[LAK on r²SCAN geometries] amorphous form of InGaZnO4, In atom (neighbours O at 2.05, 2.09, 2.24 and 2.34 Å; H at 1.75 Å; nearest metal In at 3.17 Å; 1.75 Å from the defect) at an O vacancy holding two H (charge 0; as two H on metals; the missing O was bonded to 2 In and 1 Zn; nearest metals In at 2.0 Å, In at 2.4 Å, Zn at 3.2 Å, Ga at 3.3 Å and Ga at 3.6 Å) (remark: such values missed their lab check, which had only other elements; a learned potential made the glass): ¹¹⁵In quadrupolar coupling constant C_Q = -430 MHz, quadrupole asymmetry parameter η = 0.48